First-principles data

According to TASK, Al1 Cu2 Ga1 S2 Se2 [C2, #5] has a calculated largest spacing between adjacent energy levels near the Fermi level of 1.917 eV and a calculated ε(lowest unoccupied) − ε(highest occupied) of 1.917 eV.
According to HSE06, a (110) slab of Al4 Co3 Cu1 [P4/mmm, #123] (8.0-Å-thick slab) has an average DOS within approximately ±0.2 eV of the Fermi level of 0.274 states/eV per atom.
At the r2SCAN+D4 level, a (100) slab of Al4 Ca1 [I4/mmm, #139] (8.6-Å-thick slab) (remark: doubtful: it includes the strain energy of another functional's geometry) shows a surface formation energy of 1.0 J m⁻².
At the PBEsol level, a neutral oxygen-site vacancy (VO) in As1 O6 Sb1 Sr1 [P312, #149] (cell size N_atoms = 27) shows a calculated largest spacing between adjacent energy levels near the Fermi level of 2.142 eV and a calculated ε(lowest unoccupied) − ε(highest occupied) of 2.142 eV.
According to PBEsol, a zirconium substitutional on hafnium (ZrHf) (site 1 of 2) in Fe1 Hf3 Pt12 [P4/mmm, #123] (sublattice concentration 1/6) has a ΔE_sub of 0.1 eV.
At the PET-MAD-S 1.6 (machine-learned potential) level, the (001) surface of BiInS3 [Pnma] (6.5 Å film) shows a surface formation energy of 0.1 J m⁻².
According to r²SCAN, C4 Co3 Nb1 [Pm-3m, #221] has an atomic volume of 9 Å³ per atom.
According to PBEsol, a potassium substitutional on strontium (KSr) (15-fold site) in Al2 Cu4 Sr3 [C2/m, #12] (sublattice concentration 1/9) has a ΔE_sub of 1.3 eV.
According to PBEsol, Ag2 Pt3 [I4/mmm, #139] has an elastic stiffness constant C33 of 243.5 GPa, an elastic stiffness constant C44 of 73.13 GPa, a Poisson's ratio (Hill) of 0.374, a longitudinal sound velocity vl (polycrystalline) of 3.998 km/s, a shear sound speed (polycrystalline) of 1.796 km/s and a Debye temperature from elastic wave velocities of 241.5 K.
At the SevenNet-l3i5 (machine-learned potential) level, a neutral oxygen interstitial defect (O_i) in Hf1 N1 Zr2 [Immm, #71] (36 atoms per supercell, pure elements as reference) shows a defect formation energy of -4.4 eV.
At the r²SCAN level, a (100) slab of Ca1 Ge2 Pt1 Si1 [I4mm, #107] (17.4-Å-thick slab) shows an electron work function of 4.2 eV.
According to r2SCAN+rVV10, the (100) surface of Y2Zn2Al [P4/mbm] (6.9 Å film) has an average DOS within approximately ±0.2 eV of the Fermi level of 0.876 states/eV per atom.